Computed values

Calculations on Sb on Al's site in alpha-Al2O3 (R-3c) (charge -1, spin 1/2, about C3 symmetry, nucleus: Al with 6 O at 1.88 to 2.00 Å, 3.17 Å from the atom with the most spin) with DFT-HSE06 (remark: the isotropic part lacks core polarization) yield an isotropic ²⁷Al hyperfine coupling a of -4.22 MHz and an axial ²⁷Al hyperfine coupling b (A∥ = a + 2b) of 1.82 MHz.

Calculations on the vacancy–H complex (V_N–Hᵢ) in wurtzite AlN (charge +1, spin 1/2, about C1 symmetry, nucleus: Al with 1 H at 1.76 Å and 3 N at 1.84 to 1.88 Å, 3.37 Å from the atom with the most spin) with r2SCAN on HSE06 geometries (remark: this charge is never the stable one; the isotropic part lacks core polarization) yield an isotropic ²⁷Al hyperfine coupling a of 21.1 MHz and an axial ²⁷Al hyperfine coupling b (A∥ = a + 2b) of 2.61 MHz.